Computed values

1. HfZr2TiN4 (P4mm): DFT-PBEsol E_f -1.9 eV/atom
2. hexagonal ScAuAl (No. 190), Ag_Au center (next to 6 Al and 3 Sc), substituted fraction x = 1/12: DFT (LDA) (remark: doubtful: it includes the strain energy of another functional's geometry) substitutional energy 1.1 eV
3. tetragonal Cs₂MgI₄ (No. 139): DFT-HSE06 calculated bandgap 3.6 eV
4. TaPt₂Si₃, (010) surface slab, ≈9-Å-thick layer with the outermost Ta substituted by Hf, indices in the ordered crystal's lattice basis: DFT-HSE06 calculated bandgap 0.0 eV
5. tetragonal Co₂NiAl₅ (No. 107), (100) slab, film thickness 9.9 Å: DFT-r2SCAN γ_surf 1.6 J m-2
6. Hg2ZnTe3 (I-4m2), (100) surface, 11.2 Å film: DFT-PBEsol γ_surf 0.2 J m-2
7. trigonal CrTiHfN₃ (No. 156), (112̄0) slab, film thickness 6.1 Å: DFT-HSE06 (remark: not the ground state) calculated bandgap 0.0 eV
8. Ti2Co7, (001) film, about 12 Å thick, with Ir for the outermost Co: vdW-DF-C09 N(E) within ~0.2 eV of E_F 1.463 states/eV per atom, DOS spin polarization near E_F -14.29 %, highest spin moment of any atom 1.157 μB